{"formula": "GeBr4", "sg": "P-43m, no. 215", "xc": "r2SCAN+D3(BJ)", "calculated band gap [eV]": 2.71}
{"formula": "FeMgF4", "sg": "Cmmm, no. 65", "case": "-1.5% [001] uniaxial strain", "xc": "PBE+U", "calculated band gap [eV]": 3.26}
{"formula": "ordered Sn0.5Ge0.25Si0.25", "sg": "R3m, no. 160", "case": "-1% [0001] uniaxial strain", "xc": "LDA", "calculated band gap [eV]": 0.00}
{"formula": "ordered In0.75Al0.25N", "sg": "Pm, no. 6", "case": "(001) in-plane biaxial strain of +3%", "xc": "HSE06@PBE", "calculated band gap [eV]": 1.10}